DFT results

| compound | symmetry | case | experiment | functional | remark | CBM effective mass [m_e] |
|---|---|---|---|---|---|---|
| Rb2CaSe2O8 | R-3m | -0.75% biaxial strain in the (0001) plane | - | TASK | - | 0.69 |
| hexagonal PbGeTeO6 | P-6c2, no. 188 | constrained to the BaGeTeO6 lattice | - | mBJ | - | 0.47 |
| Al4BP5 | I-4m2 | - | - | SCAN+rVV10 | - | 0.38 |
| rhombohedral CdZn6Se7 | R3m, no. 160 | +0.75% (0001) biaxial strain | - | r2SCAN+D3(BJ) | - | 0.12 |
| rhombohedral AuRhO2 | R-3m, no. 166 | - | - | r2SCAN | - | 0.54 |
| monoclinic dipotassium pentasulfide | C2/m, no. 12 | - | - | HLE17 | doubtful | 1.58 |
| ScZrTaO6 | P42nm | +2.25% shear strain between [001] and [110] | - | PBEsol | doubtful | 1.39 |
| MgCu2F8 | I422 | - | - | LDA | doubtful | 2.01 |
| rhombohedral NaNCO | R3m, no. 160 | -1.2% (0001) biaxial strain | - | LDA | - | 0.60 |
| SbB3N4 | Cm | on the lattice of AlB3N4 | - | LDA | doubtful: the gap is so narrow that the bands may be inverted | 0.58 |
| trigonal CaB2F8 | P-3m1, no. 164 | +1.6% (0001) biaxial strain | - | rev-vdW-DF2 | - | 0.87 |
| ordered GaTe0.25Se0.25S0.5 | - | free-standing 2D crystal, uniaxially strained by +1.5% along a shortest lattice vector | - | MS2 | - | 0.24 |
| trigonal LuZrSbO6 | P312, no. 149 | - | - | PBEsol+SOC | - | 0.45 |
| MoW3S7Te | P3m1 | - | - | vdW-DF-C09 | doubtful: the gap is so narrow that the bands may be inverted | 0.43 |
| Sr2BiSbO4BrCl | Pm | - | - | r2SCAN | - | 0.91 |
| monoclinic C7H5IO2 | P2_1, no. 4 | at 1.5 gigapascals | - | rMGGAC | - | 3.73 |
| alpha-elemental boron | R-3m, no. 166 | +2.4% (11-20) biaxial strain | unstrained B (β-rhombohedral, R-3m): electron mass = 4.5 m_e | optB88-vdW | - | 0.63 |
| γ-GaSe | R3m | +1% uniaxial strain along [11-20] | unstrained GaSe (phase not stated): electron mass = 1.6 m_e (along c, indirect-gap conduction band minimum) | optB88-vdW | - | 0.12 |
| monoclinic tricalcium tungstate | P2_1/c, no. 14 | +1.5% (100) biaxial strain | - | r2SCAN | - | 1.18 |
| rhombohedral SrPdCl6 | R-3, no. 148 | - | - | GLLB-SC | - | 2.89 |
| tetragonal Ca2ZrO4 | I4/mmm, no. 139 | - | - | PBEsol | doubtful | 0.52 |
| CdMg4S3Te2 | Imm2 | - | - | optB88-vdW | - | 0.21 |
| cubic CsRbNaYCl6 | F-43m, no. 216 | -1.6% (001) biaxial strain | - | r2SCAN | - | 1.42 |
| pyrite-type SnO2 | Pa-3 | +2.25% shear strain between [110] and [001] | unstrained SnO2 (P42/mnm): electron mass = 0.3 m_e (density-of-states) | r2SCAN | - | 0.17 |